Computed values

Ga1 In1 O4 Zn1 [R3m], yttrium-for-indium substitution, ordered model, neutral, 1e20 defects/cm³
functional: HSE06 (partly with r2SCAN force constants) + T-matrix and Boltzmann transport
remark: the same calculation in r2SCAN missed its lab check; the real, disordered material conducts heat much less well
mean phonon-defect scattering rate τ⁻¹ at a frequency of 1.5 THz: 0.19 ns⁻¹

O1 Zn1, silicon-for-oxygen substitution, with the pure elements as reservoirs
functional: hybrid DFT (HSE06)
remark: an unsure finite-size correction; not checked against measurements
ΔE$_{f}$(q = +6) with the Fermi energy at the VBM: -3.36 eV

GaN(10-10), with one F on each top Ga and one H on each top N, Cl atom (in Cl2MoO2; bonded to Mo; one of 2 alike) of reacted MoO2Cl2 (turned into Cl2FMoO2 (with F from the slab, on F and Ga)), coverage 1.01 per nm²
functional: PBEsol ΔSCF on r2SCAN+rVV10 geometries
remark: not checked against measurements; other products may be lower
Cl 2p3/2 binding energy minus that of Cl bonded to Mo in gaseous MoO$_{2}$Cl$_{2}$: -2.01 eV

cubic Y2O3 [Ia-3], Sb on Y's site, on the Y site with 6 O neighbours at a mean 2.28 Å, net spin 0 μB at charge 0 and 1 μB at charge -1, in a metastable form at charge 0
functional: HISS
remark: one charge is never the lowest (negative U); one vibration describes it poorly; such values missed their lab check
Huang–Rhys factor for lattice relaxation after the charge-state change -1 → 0, evaluated in charge state 0: 70
ħΩ (charge 0, 0/-1 configuration coordinate): 27 meV
ħΩ (charge -1, 0/-1 configuration coordinate): 22 meV

amorphous indium zinc oxide with an atomic In:Zn ratio of 1:5, O atom (neighbours Zn at 1.96 Å (which has 4 O), Zn at 1.97 Å (4 O), Zn at 2.09 Å (5 O), In at 2.10 Å (5 O)), defect-free, quenched sample 4, 1 eV broadening, energy scale calibrated to ZnO's measured peak
functional: r2SCAN with a full core hole
remark: not checked against measurements; a learned potential made the glass
O K-edge absorption cross section at the 1st of 4 peaks: 1.04 Mb
O K-edge absorption cross section at the 2nd of 4 peaks: 0.64 Mb
O K-edge XANES peak cross-section (peak 3 of 4): 0.76 Mb
photoabsorption cross-section σ at O K-edge peak 4 of 4: 0.42 Mb

Ti [P6$_{3}$/mmc], chromium substitutional
functional: DFT (r2SCAN)
remark: not checked against measurements
solution energy of Cr relative to bulk Cr: 0.60 eV

La$_{2}$O$_{3}$ (amorphous), reaction La-O + HCl → La-Cl + H-O of one molecule with one La-O bond, mean over 3 typical bonds
functional: r2SCAN on r2SCAN+rVV10 geometries
remark: the same calculation in r2SCAN+rVV10 missed its lab check on reaction energies; a learned potential made the glass; the search is unsure in glasses with a metal; at some sites the attacked bond doesn't fully break; at some sites it includes a lasting rearrangement of the glass
energy of the product minus that of the free molecule plus the empty glass: -1.30 eV

an O vacancy near the interface of amorphous Al2O3 on bixbyite In2O3(001), 3.0 Å into the amorphous Al2O3 from interface 1, at a site bonded to 3 Al
functional: hybrid DFT (HSE06)
remark: one site in one model; one charge is only metastable; not converged with the cell's size; a lower structure may be missing; this method missed its lab check; includes rebonding
ΔQ between the relaxed geometries of charge states +2 and 0: 19.2 amu^½ Å